First-principles data

Task: estimate the PBEsol result for the (1 1 0) surface plane of VWSn (I4/mmm) (thickness t = 6.7 Å) (remark: doubtful).
Answer: net magnetization 0.24 μB/atom

Q: What does PET-OMAD-S (machine-learned potential) give for the (11-20) surface of Ti3VC2Sb2 (P3m1) (4.8 Å film)?
A: The surface energy σ is 1.99 J m⁻².